{"compound": "Fe1 Mn5", "space_group": "Cmmm, no. 65", "method": "MACE-MPA-0 (machine-learned potential)", "B0 [GPa]": 152}
{"compound": "Al8 Co1 Ru3 Ta2 Ti2", "space_group": "Fmm2, no. 42", "method": "PET-OMat-S (machine-learned potential)", "B0 [GPa]": 121}
{"compound": "N6 Y5 Zr1", "space_group": "C2/m, no. 12", "method": "SevenNet-0 (machine-learned potential)", "B0 [GPa]": 157}
{"compound": "Al2 Se1 Si1", "space_group": "I-42d, no. 122", "method": "DFT-HSE06", "B0 [GPa]": 66}
{"compound": "As2 Ga1 In4 Sb3", "space_group": "I-4m2, no. 119", "method": "PET-MAD-S 1.6 (machine-learned potential)", "B0 [GPa]": 48}
{"compound": "Al2 Li2 S1 Se3", "space_group": "C2, no. 5", "method": "PET-MAD-S 1.6 (machine-learned potential)", "B0 [GPa]": 41}
{"compound": "Br4 Cl2 Lu1 Y1", "space_group": "C2, no. 5", "method": "PET-MAD-S 1.6+D3(BJ) (machine-learned potential)", "B0 [GPa]": 11}
{"compound": "Ba2 Ir1 O3", "space_group": "Immm, no. 71", "method": "SevenNet-0 (machine-learned potential)", "B0 [GPa]": 71}